Computed values

- Rh(211)-mediated conversion of Rh(acac)(CO)* to Rh(CO)* and acac*, acac: acetylacetonate: rev-vdW-DF2 Rh-O distance in the transition state (breaking bond) 2.96 Å, magnitude of the transition state's imaginary frequency (rigid slab) 60 cm-1, net Bader charge on the adsorbate in the transition state -0.71 e, zero-point correction to the forward barrier -0.01 eV